(2×2)-O/Ir(111), 0.25 ML in fcc hollow sites, band of the skeletal bend at C bonded to three C and Ru (the 2nd highest in wavenumber of 4 such; one mode per cell) at the reacting site after the step Ru(EtCp)2 → C14H17Ru* + H* (Ru(EtCp)2 dissociates at a C-H bond of an ethyl's CH3), in-plane cell area of 1.0 nm² by DFT (PBEsol) (remark: not checked against measurements; the product may have lower forms) -> infrared band strength per cell for out-of-plane polarisation 0.3 km/mol
tantalum silicide (TaSi2) (space group P6222), O trapped at a vacancy of Ta, relative to the defect-free crystal, O adjacent to 3 Si, H2O as O source and H2 as by-product, pure Ta as reservoir for the removed Ta by r2SCAN+rVV10 on rescaled r2SCAN geometries (remark: not checked against measurements) -> energy of solution ΔE_sol (ZPE not included) 3.97 eV, heat of solution with the ZPE correction calculated in r2SCAN 3.74 eV
[Cr(C2O4)2(H2O)2]⁻(aq), octahedral, quartet, ligand bound by 4 carboxyl O; ligand, in any protonation state: oxalate by B3LYP-D4/C-PCM with no outer waters (remark: a structure keeps a stray imaginary mode) -> d_min(Cr–O_carboxyl) 1.953 Å, longest Cr–O(carboxyl) bond length 1.968 Å, r_min(Cr–O_water) 2.053 Å, longest Cr–OH2 bond length 2.060 Å
pristine (0001) facet of Co, ordered monolayer of the carboxylic acid C12H24O3 (R-COOH → RCOO* + ½ H2, R = 11-hydroxyundecyl), 3.81 molecules/nm², 1 per cell by rev-vdW-DF2 (remark: this kind of calculation missed its lab check) -> ML thickness (top atom of uncoated substrate to top atom of film, leaving out H) 12.7 Å
diffusion of Si along the (11-24)[1-100] symmetric tilt GB in hcp Ru by DFT (PBEsol) (remark: the same calculation in r2SCAN missed its lab check) -> solute segregation energy from the preferred site in bulk ruthenium (negative for binding) -1.16 eV
hydroxylated m-HfO2(-111) surface (OH coverage: 2.3 nm⁻² terminal, 2.3 nm⁻² bridging), band of the Hf-F stretch of F bonded to Hf and Mo (the higher in wavenumber of 2 such; 2 modes per cell) at the reacting site before the step O-MoF5* + H2O → O-MoF4(OH)* + HF (earlier: MoF6 binds at O-H and loses F as HF), in-plane cell area of 1.3 nm² by r2SCAN+rVV10 (remark: such values missed their lab check in r2SCAN+rVV10; other bonds also changed, which the equation doesn't show; less sure, as it couples to atoms that were held) -> intensity-weighted mean harmonic frequency 470 cm⁻¹, harmonic frequency with H replaced by D 467 cm⁻¹
wurtzite AlN, Ni_Al, charge -1, spin 1, about Cs symmetry, nucleus: Al with 4 N at 1.83 to 1.91 Å, 3.13 Å from the atom with the most spin, mean of 2 alike by r2SCAN on HSE06 geometries (remark: the isotropic part lacks core polarization) -> a_iso(²⁷Al) -1.85 MHz, b(²⁷Al) = (A_∥ − A_iso)/2 0.70 MHz
transition state of the gas-phase ligand exchange Ir(hfac)(CO)2 + Si2H6 → IrH(CO)2 + CF3C(O)CHC(CF3)OSiH2SiH3, singlet path, step 1 of 2; hfac: hexafluoroacetylacetonate by ωB97X-D3(BJ) -> magnitude of the imaginary vibrational frequency 84 cm⁻¹, d(Ir–Si) of the additional bond between the reactants 2.39 Å, Mayer bond index of the additional Ir–Si bond joining the two reactants 0.73, Hirshfeld charge of the first reactant fragment -0.06 e
hydrogen interstitial near the interface between orthorhombic Hf0.5Zr0.5O2(100) and amorphous Al2O3, at a depth of 6.5 Å inside orthorhombic Hf0.5Zr0.5O2 measured from interface 1, with 1 O bond(s) in the +1 charge state and 1 Hf plus 1 Zr bonds in the -1 charge state by r2SCAN meta-GGA (remark: one site in one model; its depth differs with its charge; the same calculation in HSE06 missed its lab check) -> defect charge transition energy (+1/-1) above the valence band edge of orthorhombic Hf0.5Zr0.5O2 3.21 eV
β-Si3N4(0001) surface with 6.0 OH groups and 6.0 NH groups per nm², etch step (*N)SiF3 + HF(g) + HF(g) → *NH + HF(g) + SiF4(g) (HF breaking the last Si-N back bond, with a second HF as the proton's relay; once the site has reacted with 2 HF), simulation cell of 1.50 nm² by RPBE//r2SCAN+rVV10 (remark: r2SCAN+rVV10 missed its lab check on barriers; the surface is metastable, as it has a lower form) -> transition state energy E_TS referenced to the free reactants 1.24 eV
Si(111), with one OH on each top Si atom, ordered monolayer of the aminosilane C8H21NSi (O-H* + R-SiMe2(NMe2) → O-SiMe2R* + HNMe2, R = butyl), 2.23 molecules/nm², 2 per cell by rev-vdW-DF2 -> n(gauche) for the tail bonds 0 per cell, mean count of surface attachment bonds 1 per molecule, mean d(Si_mol–O_surf) 1.67 Å
polar orthorhombic (Pca21) Hf0.5Zr0.5O2 with Ce on 12.5% of the cation sites, (001) film with ε_xx = ε_yy = 0% in the film plane, one Hf14Zr14Ce4O64 SQS supercell, homogeneous reversal via space group Pbcm, O atoms traversing the cation planes by DFT (PBEsol) (remark: not checked against measurements) -> ferroelectric switching barrier 151.5 meV per formula unit, energy of the polarization-reversed state with respect to the starting state, for a fixed dopant arrangement 0.1 meV per formula unit, ½ΔP on switching, c-axis component 71.4 μC cm⁻²
BN (space group F-43m), Fe on B's site, charge -1, 4 unpaired electrons, no free-carrier scattering, 1e20 defects/cm³ by r2SCAN + T-matrix and Boltzmann transport (remark: this method missed its lab check on dopants that give free carriers; the defect's scattering is probably a little low; leaves out scattering by the defect's spin or reorientation) -> average rate of phonon scattering by defects at 3 THz 0.76 ns⁻¹, average rate of phonon scattering by defects at 4 THz 4.5 ns⁻¹, average rate of phonon scattering by defects at 6 THz 550 ns⁻¹, average rate of phonon scattering by defects at 8 THz 190 ns⁻¹, average rate of phonon scattering by defects at 12 THz 79 ns⁻¹, average rate of phonon scattering by defects at 16 THz 120 ns⁻¹
pristine (111) facet of Ag, ordered monolayer of the alkyne C20H38 (R-C≡CH → RCC* + ½ H2, R = octadecyl), 4.63 molecules/nm², 1 per cell by rev-vdW-DF2 (remark: this kind of calculation missed its lab check; such changes were mostly too negative) -> work-function modification Δϕ due to the coating -1.60 eV
indium on the hafnium site near the interface of a-HfO2 on a-InGaZn4O7, 2.6 Å from interface 1 in a-HfO2, coordinated by 7 O by HISS (remark: one site in one model; includes a wider rearrangement of the stack; involves a charge at which the stack's own anions bond to each other; the same calculation in HSE06 missed its lab check) -> trap energy E_T − E_V for the +1/-1 transition, with respect to the a-InGaZn4O7 valence band 1.98 eV
amorphous In-Ga oxide (In:Ga = 1:1), O atom (of a hydroxyl; neighbours Ga at 1.98 Å (which has 5 O), In at 2.03 Å (4 O); H at 0.990 Å; 0.99 Å from the defect) at interstitial H (charge +1; as a hydroxyl; nearest metals In at 2.4 Å, Ga at 2.4 Å, Ga at 2.5 Å, In at 2.6 Å and In at 3.8 Å) by LAK with a full core hole on r2SCAN geometries (remark: such values missed their lab check; a learned potential made the glass) -> O K-edge XAS onset shift vs. the same atom in the defect-free structure 1.79 eV, O K-edge absorption centroid shift relative to the same atom without the defect 1.01 eV
isolated TiO2(101) slab of 6 cation layers cleaved from bulk anatase (I41/amd), 2×1 surface cell, unpassivated surfaces, 1 Ta_Ti and 1 N_O co-doping per 39 Å² supercell, dopants in the first (outermost) cation layer by r2SCAN on r2SCAN+rVV10 geometries (remark: the same calculation in r2SCAN+rVV10 missed its lab check) -> tantalum segregation energy relative to the mid-slab position, negative values favorable -0.289 eV per Ta
bare, unpassivated (101) surface of the anatase polymorph of TiO2, C atom (bonded to N and 2 C; C-N 1.35 Å, C-C 1.40 to 1.41 Å) of intact adsorbed benzotriazole, areal coverage of 0.86 per square nanometer by r2SCAN on r2SCAN+rVV10 geometries -> Q_Bader of C (ground state) 0.35 e, final-state partial charge on C from Bader analysis, including the charge of the core hole -0.79 e, ΔN_Bader of the adsorbate (core-hole state minus ground state, overestimates charge transfer) 0.11
W interstitial in a-LaAlO3, charge state q = +5, electron chemical potential at midgap, average over the cells' most stable sites by HSE06 on r2SCAN geometries (remark: not checked against measurements; a learned potential made the glass) -> solution energy (atomic W reference) -6.58 eV
amorphous In-Ga-Zn oxide (In:Ga:Zn = 2:3:1), O atom (bonded to 2 In and 1 Ga; 3.35 Å from the defect) at an O vacancy (charge +2; the missing O was bonded to 1 In and 2 Ga; nearest metals Ga at 1.9 Å, Ga at 2.3 Å, In at 2.5 Å, In at 3.0 Å and Ga at 3.2 Å) by r2SCAN meta-GGA (remark: not checked against measurements; a learned potential made the glass; without the cell's charged background, about 0.2 eV higher per unit of positive charge; with the core hole its sign may differ) -> initial-state ΔBE(O 1s) vs. the O mean in the defect-free film -0.51 eV, O 1s binding energy shift in the initial-state approximation, relative to the same atom without the defect -0.21 eV
the gas-phase protolysis TaH3Cp2 + CH3OH → TaH3(CH3O)Cp + CpH by transition-state theory with Eckart tunneling on ωB97M-V//ωB97X-D3(BJ) (remark: this method missed its lab check on rates) -> log10 of the high-pressure-limit rate constant (cm³ molecule⁻¹ s⁻¹) at 100 °C -33.3, log10 of the high-pressure-limit rate constant (cm³ molecule⁻¹ s⁻¹) at 200 °C -29.2, log10 of the high-pressure-limit rate constant (cm³ molecule⁻¹ s⁻¹) at 300 °C -26.5, log10 of the high-pressure-limit rate constant (cm³ molecule⁻¹ s⁻¹) at 400 °C -24.5
reaction Rh(EtCp)(CO)2* → Rh(cyclo[C(CHCH3)CHCHCHCH])(CO)2* + H* on Rh(111) precovered with 1.3 (EtCp) per nm², in-plane cell area 1.57 nm² by harmonic transition-state theory on r2SCAN+rVV10//rev-vdW-DF2 (remark: the same calculation in rev-vdW-DF2 missed its lab check on clean surfaces' barriers; the slab's lower magnetic state isn't used; may be too fast, as any rise to the separated fragments isn't counted) -> log10 k_fwd (s⁻¹) at 200 °C 8.1, log10 k_fwd (s⁻¹) at 300 °C 8.9, log10 k_fwd (s⁻¹) at 400 °C 9.4, log10 of the reactive sticking probability at 300 °C, assuming no blocking by the layer 0.0
luzonite Ga3AlAs4 (space group P-43m), Si_Al, ordered phase of the alloy by r2SCAN with HSE06 band edges (remark: this method missed its lab check) -> highest stable charge state 1 e, lowest stable defect charge state 0.00 e
hafnium zirconium oxide (HfZrO4) (space group Pc), N_O, O site, 2 Hf + 2 Zr neighbours at a mean 2.19 Å, net moment 1 μB at charge +4 and 0 μB at charge +3 by HISS (remark: it has rearranged away from the named sites; one charge is never the lowest (negative U)) -> offset ΔQ of the potential energy curve minima for charge states +4 and +3 3.16 amu^½ Å, largest atom displacement on changing charge state, +4/+3 0.17 Å
nickel silicide (NiSi) (space group Pnma), added Si atom, on a Ni site, having kicked out the Ni atom by r2SCAN meta-GGA -> relaxation volume V_rel calculated with a supercell of 192 lattice sites 18.7 Å³, nearest defect atom–Ni distance 2.18 Å, Q_Bader(Si), defect atom 0.24 e
Zr at the Cu(111)/B1-TaN(111) CSL interface (Ta termination), one solute per 0.72 nm² of interface, lattice-matched at 13:9 surface cells with a 13.9° twist, mismatch strain of -2.3% and -2.3% taken up by TaN by RPBE (remark: the same calculation in r2SCAN missed its lab check; an idealized interface, with no sites tried inside the TaN; the partner has distorted; the conductor would break within itself first) -> change in ideal work of separation per segregant atom, Rice-Wang thermodynamic model, segregant on the TaN fracture surface (negative if embrittling) 0.33 eV
surface reaction CH3CH2OH_ads → CH2CH2OH_ads + H_ads on Mo(110) with 2.7 × 10¹⁴ cm⁻² of preadsorbed CH2CHCH2, in-plane cell area 1.12 nm² by rev-vdW-DF2 (remark: not checked against measurements) -> reaction energy for separately adsorbed reactants and products -0.36 eV
bare Cu(110), ordered monolayer of the thiol C4H10S (R-SH → RS* + ½ H2, R = butyl), 4.46 molecules per nm², 2 per cell by BEEF-vdW on rev-vdW-DF2 geometries (remark: not checked against measurements) -> bare-substrate work function 4.65 eV
diamond-cubic Ge, Co_Ge, neutral charge state with 1 unpaired electron by r2SCAN meta-GGA -> minimum principal value of the onsite force-constant tensor Φ_ii of the cobalt atom 11.4 eV/Å², on-site IFC of Co (intermediate axis) 11.4 eV/Å², Co self-force constant along the stiffest principal axis 12.8 eV/Å²
interstitial oxygen near the HfO2/Ge(001) heterointerface, 1.1 Å into the Ge from interface 1, the upper (001) face of Ge against HfO2, bonded to 2 Ge at charge +2, bonded to 1 Ge + 1 Hf at charge -2, Fermi level at the VBM of Ge, against O2 molecules by HSE06 hybrid DFT (remark: one site in one model; includes a wider rearrangement of the stack; not converged with the cell's size; not checked against measurements) -> defect formation energy in charge state +2 -3.37 eV, defect formation energy in charge state +1 -2.60 eV, defect formation energy in charge state 0 -2.59 eV
alpha-Ga2O3 (space group R-3c), Mn_i by r2SCAN meta-GGA -> Q_Bader(Mn), q = +4 1.93 e, Q_Bader(Mn), q = +2 1.44 e, Q_Bader(Mn), q = +1 1.10 e
Rh(CH2CHCH) on Al/Rh-terminated RhAl(110) with 11.9 preadsorbed Al atoms/nm², in-plane cell area 1.01 nm² by rev-vdW-DF2 -> shortest Rh–Al bond length between adsorbate and surface 2.45 Å, shortest bond from adsorbate Rh to surface Rh 2.99 Å, shortest C–Al bond length between adsorbate and surface 2.01 Å, maximum Rh–C bond distance in the adsorbate 2.39 Å, maximum C–H bond distance in the adsorbate 1.11 Å, largest C-C bond length inside the adsorbate 1.50 Å